dried amorphous SiO2, with strained, exposed Si and 1.4 free OH per nm², surface Si atom (bonded to 3 O, and to N of the adsorbate; 0.9 Å below the adsorbate-free surface's top heavy atom) beside reacted Zr(NEtMe)4 (split into C9H24N3Zr (on O and Si) and C3H8N (on Si)), coverage 0.69 per nm² by r2SCAN+rVV10 (remark: one small patch, and a learned potential made the glass; the surface is metastable, as it has a lower form; other products may be lower) -> shortest bond length Si-O 1.60 Å, longest bond length Si-O 1.66 Å, bond length Si-N (to the adsorbate) 1.70 Å
monoclinic HfO2 (P21/c), As on Hf's site, net spin 0 μB at charge +1 and 1 μB at charge 0 by HSE06 (remark: one charge is never the lowest (negative U); from an extrapolated curve; such barriers missed their lab check, and real ones can be far lower) -> classical capture barrier from the configuration-coordinate curves (electron capture at charge +1) 0.12 eV
ZnInGaO4 (R3m), Cr on the Zn site (CrZn), ordered host, defect charge +2, spin moment 2 μB per defect, carrier scattering of phonons omitted, defect density 1E20/cm³, direction-averaged by PBEsol (partly with r2SCAN force constants) + T-matrix and Boltzmann transport (remark: the same calculation in r2SCAN missed its lab check on dopants that give free carriers; the defect's scattering is probably a little low; leaves out scattering by the defect's spin or reorientation; the real, disordered material conducts heat much less well) -> lattice thermal conductivity at 200 K 32.0 W/(m K), lattice thermal conductivity at 400 K 14.3 W/(m K), lattice thermal conductivity at 600 K 9.24 W/(m K)
O at the Σ9 (114)[1-10] symmetric tilt grain boundary in bcc Mo, at interstitial sites, 2.37 atoms nm⁻² of solute by r²SCAN -> shortest O-Mo distance 2.06 Å, Bader charge of the O solute -1.23 e, expansion normal to the boundary, relative to the clean one 0.15 Å
the reaction HCOOH* → COOH* + H* on Ru(0001) precovered with 11.8 O per nm², 1.02 nm² cell by r2SCAN+rVV10//rev-vdW-DF2 (remark: not checked against measurements) -> reaction energy (each species adsorbed separately) 0.21 eV
diamond cubic Si, Au–In complex (AuSi–InSi), spin-polarized, total moment 1 μB at charge state +1 and 2 μB at charge state 0 by DD-r2SCAN (remark: the spin is unsure; such values missed their lab check) -> vertical emission energy if radiative (electron capture at charge +1) 0.89 eV, vertical photoionization energy (electron release from charge 0) 1.01 eV, vertical emission energy if radiative (hole capture at charge 0) 0.14 eV, vertical photoionization energy (hole release from charge +1) 0.26 eV
copper cluster (n = 5) on a monolayer MoS2 support, lowest-lying isomer found, unreacted with the support by r2SCAN+rVV10 (remark: this method missed its lab check) -> binding energy per atom against isolated adatoms (positive if bound) 0.75 eV, energy to detach one atom as an isolated adatom 1.18 eV, energy per atom relative to the bulk metal 1.61 eV, binding energy per atom against free atoms (positive if bound) 2.52 eV, energy to split into adsorbed clusters of 3 and 2 atoms 1.81 eV
Hg2Cd (I4/mmm), r2SCAN-optimized geometry by r2SCAN + Boltzmann transport with a constant mean free path (remark: not checked against measurements; the lattice has imaginary phonons at 295 K in one or more functionals) -> transverse orbital magnetoresistance Δρ/ρ (averaged over three axes, with field times mean free path at 100 T nm) 2.0 %, transverse orbital magnetoresistance Δρ/ρ (averaged over three axes, with field times mean free path at 1000 T nm) 42 %, longitudinal orbital magnetoresistance Δρ/ρ (averaged over three axes, with field times mean free path at 100 T nm) 1.4 %, longitudinal orbital magnetoresistance Δρ/ρ (averaged over three axes, with field times mean free path at 1000 T nm) 24 %
interstitial O in amorphous In-Ga oxide (In:Ga = 2:1), at a site where it rests at charge 0 as a peroxide ion, with O bonded to Ga at 1.88 Å, In at 2.39 Å, and O bonded to Ga at 1.90 Å, In at 2.23 Å by DD-PBE0 (remark: a learned potential made the glass; not checked against measurements, and a related check on crystals missed; one site in one model) -> transition level below conduction band (0/-2) 1.10 eV, transition level above valence band (0/-2) 1.82 eV
CH2CNH* dissociation to CH2CN* + H* on Ni-terminated δ-Ni2Si(100) (cell axes ordered b < a < c) by optB88-vdW//rev-vdW-DF2 (remark: not checked against measurements) -> reaction energy (each species adsorbed separately) 0.00 eV
intermediate in the aqueous oxidation of the Ge-Si bond of GeF3-SiH3 (a cluster model of SiGe) by HO2⁻, 3 further explicit waters, etchant at 1 mol/L, multistep oxidation; at this point: with the bond broken and nothing in its place by B3LYP-D4/C-PCM -> Ge-Si distance (bond to the leaving group) 5.286 Å
a Si dangling bond (backed by three Si) near the interface of HfO2 on Si(001), 0.7 Å into the Si from interface 2, the lower (001) face of Si against HfO2, total charge 0, reaction: Si• + HCl → Si-Cl + H by r²SCAN (remark: one path at one site in one model; the released atom ends up bonded, not free; not checked against measurements) -> energy of the initial state relative to the neutral dangling bond alone and HCl in the gas 0.21 eV, energy of the transition state relative to the neutral dangling bond alone and HCl in the gas 0.25 eV, reaction energy from separated reactants to separated products 0.36 eV
cubic Y2O3 (Ia-3), F on O's site, charge 0, spin 1/2, about C1 symmetry, nucleus: Y with 5 O at 2.21 to 2.37 Å and 1 F at 2.60 Å, with the most spin by HSE06 (remark: this charge is never the stable one) -> net spin on the atom (in its Voronoi cell) 0.228 electrons, net s spin on the atom (in its PAW sphere) 0.015 electrons, net p spin on the atom (in its PAW sphere) 0.027 electrons, net d spin on the atom (in its PAW sphere) 0.119 electrons, net f spin on the atom (in its PAW sphere) 0.004 electrons
fluorinated α-phase Al2O3(0001) with 15.3 F per square nanometre, ligand transfer F* + AlCl(CH3)2 → Cl* + AlF(CH3)2, which hands Cl to a top Al atom (originally bonded to 3 O and 3 F), periodic surface cell, 1.37 nm² in area by rev-vdW-DF2//r2SCAN+rVV10 (remark: r2SCAN+rVV10 missed its lab check on barriers; a surface atom is also pulled from its site; the product has a lower form) -> overall barrier (largest rise from any state to a later one, desorption included) 2.60 eV
β-Si3N4, C–O complex (C(Si)–O(i)), charge -2, atom: C with 1 O at 1.23 Å and 2 N at 1.43 to 1.44 Å, part of the defect by HSE06 ΔSCF on r2SCAN geometries (remark: such values missed their lab check) -> core-level C 1s binding-energy shift (relative to C on Si's site at charge 0) -1.71 eV
heavily arsenic-doped 3C-SiC (F-43m) with 0.926% silicon-site substitution (4.5×10²⁰ cm⁻³), periodic arrangement of neutral dopant atoms, cell size and shape as in the undoped r2SCAN bulk by r²SCAN (remark: the same calculation in HSE06 missed its lab check) -> change from spin-orbit coupling in the optical effective mass (undoped host with as many electrons in rigid bands) 0.0 %